At the r2SCAN meta-GGA level, a neutral vacancy on the lanthanum sublattice (V_La) in LaSi₂TaO₈ [No. 119] (cell size N_atoms = 48) shows a total magnetic moment per cell of 3 μB and a largest single-site spin moment (m_max) of 0.234 μB.

According to r2SCAN meta-GGA, a neutral Al vacancy (4-fold site) in Al4GeO8 [C2/m] (26-atom cell) has a total magnetic moment per cell of 3 μB and a largest single-site spin moment (m_max) of 0.680 μB.

At the vdW-DF-cx level, As substituting for S in wurtzite MgS [P63mc] (2.78% As) shows a total magnetic moment per cell of 1 μB and a largest single-site spin moment (m_max) of 0.585 μB.

According to r2SCAN meta-GGA, lithium replacing manganese (Li_Mn) in a sheet of manganous bromide (25% Li substitution) has a total magnetic moment per cell of 14 μB and a largest single-site spin moment (m_max) of 4.258 μB.

According to r2SCAN+rVV10, a neutral vacancy on the lutetium sublattice (V_Lu) in RbLuOS [No. 160] (cell size N_atoms = 28) has a total magnetic moment per cell of 1.049 μB and a largest single-site spin moment (m_max) of 0.342 μB.

At the vdW-DF level, a neutral vacancy on the molybdenum sublattice (V_Mo) (next to 3 Se and 3 Te) in WMoSe₃Te [No. 156] (cell size N_atoms = 36) (remark: doubtful) shows a total magnetic moment per cell of 0.092 μB.

At the DFT (PBE) level, a neutral vacancy on the hafnium sublattice (V_Hf) (next to 2 S and 4 Se) in HfSSe [No. 10] (cell size N_atoms = 24) (remark: doubtful: the moment doesn't fit the electron count, so bands are partly filled on this k-mesh) shows a total magnetic moment per cell of 1.204 μB and a largest single-site spin moment (m_max) of 0.285 μB.

At the PBE+D4 level, P substituting for Te in a sheet of In2TeSe (25% P) shows a total magnetic moment per cell of 1 μB and a largest single-site spin moment (m_max) of 0.189 μB.

At the PBE+D4 level, Si substituting for B in AlBN2 [Pmc21] (1 in 16) shows a total magnetic moment per cell of 0.999 μB and a largest single-site spin moment (m_max) of 0.076 μB.

At the DFT (PBE) level, phosphorus replacing germanium (P_Ge) (site 3 of 5) in ordered Si₀.₃₇₅Ge₀.₆₂₅ [No. 156] (20% P substitution) (remark: doubtful) shows a total magnetic moment per cell of 0.200 μB and a largest single-site spin moment (m_max) of 0.041 μB.

According to DFT (PBE), chlorine replacing oxygen (Cl_O) (next to 2 Zr) in ordered Zr₀.₅Ti₀.₅O₂ [No. 26] (1-in-16 replacement) (remark: doubtful: the moment doesn't fit the electron count, so bands are partly filled on this k-mesh) has a total magnetic moment per cell of 0.778 μB and a largest single-site spin moment (m_max) of 0.135 μB.

According to DFT (PBE), a neutral lithium antisite on the manganese site (Li_Mn) in lithium manganese dioxide [No. 13] (cell size N_atoms = 32) (remark: doubtful) has a total magnetic moment per cell of 1.999 μB.